Simulation summary

When interstitial Si in MnGeN2 (Pna21) is calculated with r2SCAN (remark: with the framework broken), the binding energy of an extra silicon atom to the host lattice is -4.68 eV. We ran HSE06 on wurtsalt ZnZrN2 (P3m1) and found that its computed bandgap energy is 3.22 eV. We ran HSE06 on Bi2 S2 Te1 (R3m) and found that its computed lowest direct bandgap is 1.36 eV and its computed fundamental gap including spin–orbit effects is 0.52 eV. When ordered Sn0.2Ge0.8O2 (P-1) is calculated with HSE06, the formation enthalpy is -1.67 eV/atom.